{"formula": "Sc5Rh4Zn", "sg": "P4/mmm", "xc": "DFT (r2SCAN)", "product of resistivity and electron mean free path along the least favourable axis [×10⁻¹⁶ Ω m²]": 23.0}
{"formula": "Y2CuSi", "sg": "Amm2", "xc": "DFT (r2SCAN)", "product of resistivity and electron mean free path along the least favourable axis [×10⁻¹⁶ Ω m²]": 39.8, "degree of transport spin polarisation [%]": 25}